First-principles data

Crystal & Symmetry & Case & Theory & Result \\
\hline
Nb$_{2}$NiV & Ama2 & +1.6% strain applied along the [010] axis & DFT-r2SCAN & longest V bond length in the first coordination shell 3.076 angstrom; average strain perpendicular to the loading direction -0.504 % \\
NiVO4 & C2/m & +3% uniaxial strain along [010] & DFT-r2SCAN & longest V bond length in the first coordination shell 1.703 angstrom; average strain perpendicular to the loading direction -0.992 % \\
Hf$_{2}$N$_{4}$VZr & Pmmm & under 3 GPa pressure & DFT-r2SCAN & longest V bond length in the first coordination shell 2.235 angstrom; volumetric change -1.119 % \\
PtV2S6 & C2/m & -2% uniaxial strain along [010] & r2SCAN+D3(BJ) & longest V bond length in the first coordination shell 2.483 angstrom; average strain perpendicular to the loading direction 0.373 % \\
O$_{8}$SnV$_{3}$ & P2 & (100)-plane biaxial strain: +2.25% & DFT-r2SCAN & longest V bond length in the first coordination shell 2.115 angstrom; relative change in the (100) interplanar spacing -2.442 % \\
Mo3VS2Se6 & Pm & +2.4% biaxial strain in the (001) plane & r2SCAN+D3(BJ) & longest V bond length in the first coordination shell 2.501 angstrom; relative change in the (001) interplanar spacing -1.128 % \\
IrV$_{5}$ & Cmmm & - & DFT-r2SCAN & longest V bond length in the first coordination shell 3.033 angstrom \\
α-O$_{4}$TeV & - & (100)-plane biaxial strain: +0.5% & DFT-r2SCAN & longest V bond length in the first coordination shell 2.080 angstrom; relative change in the (100) interplanar spacing -0.365 % \\
NiRhV$_{2}$ & Cmcm & - & DFT-r2SCAN & longest V bond length in the first coordination shell 2.681 angstrom \\
V11Co & Immm & -1.2% uniaxial strain along [001] & DFT-r2SCAN & longest V bond length in the first coordination shell 2.616 angstrom; average strain perpendicular to the loading direction 0.501 % \\
Ge$_{2}$TiV & Pmm2 & (100)-plane biaxial strain: -3% & DFT-r2SCAN & longest V bond length in the first coordination shell 3.100 angstrom; relative change in the (100) interplanar spacing 6.097 % \\
HfO$_{8}$Ti$_{2}$V & C222 & - & DFT-r2SCAN & longest V bond length in the first coordination shell 1.965 angstrom \\
Ca3V2O8 & C2/m & -0.75% uniaxial strain along [010] & DFT-r2SCAN & longest V bond length in the first coordination shell 1.732 angstrom; average strain perpendicular to the loading direction 0.207 % \\
CuO$_{6}$V$_{2}$ & P$\bar{1}$ & (001)-plane biaxial strain: -2.4% & DFT-HSE06 & longest V bond length in the first coordination shell 2.013 angstrom; relative change in the (001) interplanar spacing 1.631 % \\
As$_{2}$CsO$_{7}$V & C2 & (010)-plane biaxial strain: +3% & DFT-r2SCAN & longest V bond length in the first coordination shell 2.145 angstrom; relative change in the (010) interplanar spacing -2.073 % \\
B$_{4}$V$_{3}$ & Immm & - & DFT-r2SCAN & longest V bond length in the first coordination shell 2.352 angstrom \\
NbPV$_{2}$ & Cmcm & (001)-plane biaxial strain: -2% & DFT-r2SCAN & longest V bond length in the first coordination shell 2.979 angstrom; relative change in the (001) interplanar spacing 1.659 % \\
Zr2TiV6Mn3 & Immm & - & DFT-r2SCAN & longest V bond length in the first coordination shell 3.178 angstrom \\
Al$_{6}$TaV & Cmmm & (010)-plane biaxial strain: -2% & DFT-r2SCAN & longest V bond length in the first coordination shell 2.784 angstrom; relative change in the (010) interplanar spacing 0.595 % \\
RuV$_{10}$ & C2/m & (001)-plane biaxial strain: +1% & DFT-r2SCAN & longest V bond length in the first coordination shell 2.632 angstrom; relative change in the (001) interplanar spacing -1.469 % \\
AuV$_{2}$ & C2/m & (100)-plane biaxial strain: -0.5% & DFT-r2SCAN & longest V bond length in the first coordination shell 3.196 angstrom; relative change in the (100) interplanar spacing 0.580 % \\
BaO$_{8}$V$_{3}$ & C2/m & (001)-plane biaxial strain: +2% & DFT-r2SCAN & longest V bond length in the first coordination shell 1.914 angstrom; relative change in the (001) interplanar spacing -1.600 % \\
Fe$_{5}$S$_{8}$V & Pm & under 5 GPa pressure & DFT-r2SCAN & longest V bond length in the first coordination shell 2.343 angstrom; volumetric change -5.962 % \\
CrB-type BV & - & -4.5% strain applied along the [010] axis & DFT-r2SCAN & longest V bond length in the first coordination shell 2.226 angstrom; average strain perpendicular to the loading direction 0.710 % \\